{"formula": "amorphous InGaO_x (In/Ga = 1/2)", "case": "O atom (bonded to 3 Ga; 2.90 Å from the defect) at an O vacancy holding one H (charge -1; as H on metal; the missing O was bonded to 1 In and 2 Ga; nearest metals Ga at 1.8 Å, In at 2.1 Å, Ga at 2.4 Å, In at 3.0 Å and Ga at 3.6 Å)", "xc": "LAK on r2SCAN geometries", "remark": "such values missed their lab check; a learned potential made the glass; it may ionize in a larger cell; metals trap two of the electrons, and in HSE06 such forms are almost never as stable as charge +1", "quadrupole coupling C_Q of ¹⁷O [MHz]": 4.92}
{"formula": "amorphous InZnO_x (In/Zn = 1/2)", "case": "O atom (bonded to 3 In and 1 Zn; 3.71 Å from the defect) at interstitial H (charge +1; as a hydroxyl; nearest metals Zn at 2.4 Å, Zn at 2.4 Å, Zn at 2.5 Å, Zn at 2.6 Å and In at 2.8 Å)", "xc": "r2SCAN", "remark": "such values missed their lab check; a learned potential made the glass", "quadrupole coupling C_Q of ¹⁷O [MHz]": -2.13, "field-gradient asymmetry η": 0.87}
{"formula": "amorphous oxide with a metal composition of In:Ga:Zn = 1:4:1", "case": "O atom (bonded to 1 In and 2 Ga; 3.13 Å from the defect) at interstitial H (charge -1; as H on metal; nearest metals Ga at 1.8 Å, In at 1.9 Å, Ga at 2.8 Å, Ga at 3.0 Å and Zn at 3.2 Å)", "xc": "LAK on r2SCAN geometries", "remark": "such values missed their lab check; a learned potential made the glass; usually not the lowest form at this charge", "quadrupole coupling C_Q of ¹⁷O [MHz]": 5.44}
{"formula": "amorphous oxide with a metal composition of In:Ga:Zn = 10:1:1", "case": "O atom (bonded to 4 In; 3.31 Å from the defect) at an O vacancy (charge +2; the missing O was bonded to 2 In and 1 Zn; nearest metals Zn at 1.7 Å, In at 2.5 Å, In at 2.6 Å, In at 3.4 Å and In at 3.5 Å)", "xc": "LAK on r2SCAN geometries", "remark": "such values missed their lab check; a learned potential made the glass", "quadrupole coupling C_Q of ¹⁷O [MHz]": 1.78}
{"formula": "amorphous oxide with a metal composition of In:Ga:Zn = 3:2:1", "case": "O atom (bonded to 1 In and 2 Ga at 1.81 to 2.27 Å), quenched sample no. 6, free of defects", "xc": "HSE06 on r2SCAN geometries", "remark": "such values missed their lab check; a learned potential made the glass", "quadrupole coupling C_Q of ¹⁷O [MHz]": 4.90}
{"formula": "amorphous GaZnO_x (Ga/Zn = 1/2)", "case": "O atom (bonded to 1 Ga and 2 Zn; 3.05 Å from the defect) at an O vacancy holding one H (charge +1; as H on metal; the missing O was bonded to 1 Ga and 2 Zn; nearest metals Ga at 1.8 Å, Zn at 1.9 Å, Zn at 2.6 Å, Zn at 3.4 Å and Ga at 3.4 Å)", "xc": "r2SCAN", "remark": "such values missed their lab check; a learned potential made the glass", "quadrupole coupling C_Q of ¹⁷O [MHz]": -4.08, "field-gradient asymmetry η": 0.86}
{"formula": "amorphous GaZnO_x (Ga/Zn = 5/1)", "case": "O atom (neighbours Ga at 1.84 Å (which has 4 O), Ga at 2.01 Å (4 O), Zn at 2.05 Å (5 O), Ga at 2.23 Å (5 O); 2.58 Å from the defect) at an O vacancy (charge +2; the missing O was bonded to 3 Ga; nearest metals Ga at 2.1 Å, Ga at 2.6 Å, Ga at 2.7 Å, Ga at 2.9 Å and Ga at 3.8 Å)", "xc": "HSE06 on r2SCAN geometries", "remark": "such values missed their lab check; a learned potential made the glass; includes a lasting rearrangement of the glass", "quadrupole coupling C_Q of ¹⁷O [MHz]": 2.52, "field-gradient asymmetry η": 0.82}
{"formula": "amorphous InGaO_x (In/Ga = 3/1)", "case": "O atom (bonded to 3 In and 1 Ga; to 2 In and 1 Ga without the defect; 2.61 Å from the defect) at an O vacancy holding two H (charge 0; as two H on metals; the missing O was bonded to 3 In and 1 Ga; nearest metals Ga at 2.1 Å, In at 2.2 Å, In at 2.2 Å, In at 2.3 Å and In at 3.6 Å)", "xc": "HSE06 on r2SCAN geometries", "remark": "such values missed their lab check; a learned potential made the glass", "quadrupole coupling C_Q of ¹⁷O [MHz]": 3.38}
{"formula": "amorphous oxide with a metal composition of In:Ga:Zn = 2:1:3", "case": "O atom (bonded to 3 In and 1 Zn; 2.28 Å from the defect) at an O vacancy (charge +2; the missing O was bonded to 2 In and 2 Zn; nearest metals Zn at 1.8 Å, In at 2.6 Å, Zn at 2.6 Å, In at 2.7 Å and In at 3.4 Å)", "xc": "LAK on r2SCAN geometries", "remark": "such values missed their lab check; a learned potential made the glass; includes a lasting rearrangement of the glass", "quadrupole coupling C_Q of ¹⁷O [MHz]": 1.99}
{"formula": "amorphous InGaO_x (In/Ga = 1/5)", "case": "O atom (bonded to 3 Ga at 1.81 to 1.93 Å), quenched sample no. 8, free of defects", "xc": "r2SCAN", "remark": "such values missed their lab check; a learned potential made the glass", "quadrupole coupling C_Q of ¹⁷O [MHz]": 5.61, "field-gradient asymmetry η": 0.17}
{"formula": "In2O3 with an amorphous structure", "case": "O atom (of a hydroxyl; neighbours In at 2.15 Å (which has 6 O), In at 2.20 Å (6 O), In at 2.29 Å (6 O); H at 0.978 Å; 0.98 Å from the defect) at interstitial H (charge -1; as a hydroxyl; nearest metals In at 2.6 Å, In at 2.7 Å, In at 2.7 Å, In at 2.7 Å and In at 2.9 Å)", "xc": "LAK on r2SCAN geometries", "remark": "such values missed their lab check; a learned potential made the glass; it may ionize in a larger cell; metals trap two of the electrons, and in HSE06 such forms are almost never as stable as charge +1", "quadrupole coupling C_Q of ¹⁷O [MHz]": -6.59, "field-gradient asymmetry η": 0.14}
{"formula": "amorphous oxide with a metal composition of In:Ga:Zn = 5:1:3", "case": "O atom (bonded to 3 In and 1 Zn; 2.49 Å from the defect) at an O vacancy holding one H (charge -1; as H on metal; the missing O was bonded to 4 In; nearest metals In at 1.7 Å, In at 1.8 Å, In at 2.2 Å, In at 2.4 Å and Zn at 3.2 Å)", "xc": "LAK on r2SCAN geometries", "remark": "such values missed their lab check; a learned potential made the glass; it may ionize in a larger cell; metals trap two of the electrons, and in HSE06 such forms are almost never as stable as charge +1", "quadrupole coupling C_Q of ¹⁷O [MHz]": 1.78}